- orthorhombic ZrSi3O8 (Immm): SevenNet-0 (machine-learned potential) E_form -2.64 eV/atom
- monoclinic Sc2GeSiO7 (Cm), at 12 gigapascals: PBE distance from O to its farthest first-shell neighbor 1.765 Å, volume strain εV -8.011 %
- high-temperature clinoenstatite (magnesium metasilicate) (C2/c): PBE0 computed band-gap energy 7.35 eV [expt.: MgSiO3 (enstatite, Pbca): band gap 8.8 eV (300 K, normal-incidence specular reflectance)]
- TaNbSe2S2I4, 2D slab, +3% in-plane uniaxial strain perpendicular to the shortest lattice vector, other dimensions fixed: HSE06@PBE electron affinity (EA) 3.23 eV
- B11 TiAg (P4/nmm), at 1.5 gigapascals: PBEsol (remark: doubtful) N(E) within ~0.2 eV of EF 0.495 states/eV per atom, mean magnitude of the group velocity on the Fermi surface 3.599 10⁵ m/s
- orthorhombic Ni3Cu3Sn2 (Pmm2), -1% [001] uniaxial strain: PBEsol distance from Ni to its farthest first-shell neighbor 2.743 Å, mean transverse strain ε_trans 0.379 %
- BaCaNb2O6 (P4/mmm), at 10 GPa: LAK computed band-gap energy 0.00 eV
- hexagonal Zr3Si3N8 (P-6), +1.6% isotropic strain within the (0001) plane: PBE computed band-gap energy 2.09 eV
- monoclinic B6N5P (Cm), +1.2% isotropic strain within the (001) plane: HSE06@PBE computed band-gap energy 2.63 eV
- ThSb2 (P4/nmm), +1.5% biaxial strain in the (110) plane: PBEsol (remark: without LO-TO splitting) highest-frequency Γ mode without LO–TO splitting 147 cm-1
- monoclinic PtPd4CoSi3 (Pm): r2SCAN net magnetization 0.15 μB/atom
- rutile TiO2 (P42/mnm), +0.75% biaxial strain in the (100) plane: GFN1-xTB (tight binding) energy relative to the unstrained structure 0.838 meV per atom, mean biaxial stress (tension positive) 1.934 GPa